| compound | system | functional | remark | result |
|---|---|---|---|---|
| InP (space group F-43m) doped with Si to 1.2×10²¹ cm⁻³ (6.25% substitution of P) | charge-neutral periodic doping, cell fixed to the undoped r2SCAN+rVV10 lattice, dopant site symmetry -43m | r2SCAN | not checked against measurements | average Si nearest-neighbor distance 2.545 Å; displacement Δr of Si relative to the host lattice site 0.00 Å; mean radius R1 of the replaced atom's first coordination shell in the dopant-free host 2.549 Å |
| InGaZnO₄ (R3m) doped with silicon to 7.7×10²⁰ atoms/cm³ (6.25% of the gallium sites) | crystal with Ga and Zn in separate layers, periodic array of neutral dopants, at the undoped r2SCAN lattice, site symmetry 3m | r2SCAN | not checked against measurements | average Si nearest-neighbor distance 1.755 Å; min. NN distance of Si 1.713 Å; longest Si nearest-neighbor bond length 1.835 Å; displacement Δr of Si relative to the host lattice site 0.03 Å; mean radius R1 of the replaced atom's first coordination shell in the dopant-free host 1.932 Å |
| Ga-site-doped GaAs (F-43m) with 6.9×10²⁰ Si atoms per cm³ (3.12% of that sublattice) | periodic impurity array (q = 0), undoped r2SCAN latt. params., site sym. -43m | r2SCAN | not checked against measurements | average Si nearest-neighbor distance 2.401 Å; displacement Δr of Si relative to the host lattice site 0.00 Å; mean radius R1 of the replaced atom's first coordination shell in the dopant-free host 2.454 Å |